one bromine atom on free-standing monolayer hexagonal BN with a B monovacancy whose 3 surrounding atoms are replaced by O, TS geometry for crossing the membrane by r2SCAN+rVV10 (remark: bonds of the sheet break open) -> harmonic wavenumber of the guest with the sheet held still (highest mode) 332 cm-1, harmonic wavenumber of the guest with the sheet held still (2nd highest mode) 248 cm-1
one H atom on free-standing monolayer 1H-MoS2 with O in place of one S of the upper face, where it lands from above by r2SCAN+rVV10 -> harmonic wavenumber of the guest with the sheet held still (highest mode) 3646 cm-1, harmonic wavenumber of the guest with the sheet held still (2nd highest mode) 734 cm-1, harmonic wavenumber of the guest with the sheet held still (3rd highest mode) 683 cm-1
one Xe atom on free-standing monolayer h-BN with a 16-atom hole (four rings, fused as in pyrene) whose 10 rim atoms each carry one H, transition state for passage through the defect, whose two faces differ after relaxation, one taken as the upper by r2SCAN+rVV10 (remark: within the noise) -> harmonic wavenumber of the guest with the sheet held still (highest mode) 62 cm-1, harmonic wavenumber of the guest with the sheet held still (2nd highest mode) 46 cm-1, real wavenumber along the path with the sheet held still 26 cm-1
one N2 molecule on free-standing graphene with a divacancy, TS geometry for crossing the membrane by r2SCAN+rVV10 (remark: bonds of the sheet break open; the gas bonds to the opening on its way, and may stay there; the molecule splits and forms again on the way; the molecule can also react with the sheet) -> harmonic wavenumber of the guest with the sheet held still (highest mode) 1962 cm-1, harmonic wavenumber of the guest with the sheet held still (2nd highest mode) 390 cm-1, harmonic wavenumber of the guest with the sheet held still (3rd highest mode) 365 cm-1, harmonic wavenumber of the guest with the sheet held still (4th highest mode) 159 cm-1, imaginary wavenumber along the path with the sheet held still 242 cm-1